Calculated properties

Crystal; Space group; System; Functional; E_vac − E_CBM [eV]
Cs2AgAuTe2; P-6m2; (11-20) slab, 9.5 Å thick; GGA-PBEsol; 2.58
CsScCdCl6; P312; (11-20) slab, 10.0 Å thick; DFT-LDA; 4.38
Sn2GeSi2; C2/m; (001) surface, 11.5 Å film, hydrogen-capped; DFT-LDA; 3.93
Mg2SeI2; -; two-dimensional structure; vdW-DF2; 3.85